Tm(NO3)3 (P21/c), (201) surface, ending in 2 O (out of 5 O) over O (out of TmNO2), NO (out of N2O), N (out of N2O), Tm (out of TmNO2), 2 O (out of 5 O), O, 3 O (out of 5 O), NO2 (out of TmNO2), NO (out of N2O), N (out of N2O), TmNO (out of TmNO2), 3 O (out of 5 O) and O, from the bulk band edges by HSE06 hybrid DFT (remark: 4f levels left out) → ionization potential 9.01 eV
Bi₄MgO₈ (P1̄), (010) slab, outermost layer half a plane of Bi, subsurface O, from the bulk band edges by r2SCAN meta-GGA → electron affinity 3.84 eV
wurtzite BeO (P63mc), F on O's site next to interstitial H by HSE06 hybrid DFT (remark: some electrons of F_O–H_i(-4) may be the host's own; F_O–H_i(-4) may not be converged) → metastable transition level above valence band (-3/-4) 8.59 eV, metastable transition level below conduction band (-3/-4) 0.99 eV
Ca₄Rh₃H₁₂ (Im3̄m) by r2SCAN meta-GGA → volume 10.1 Å³ per atom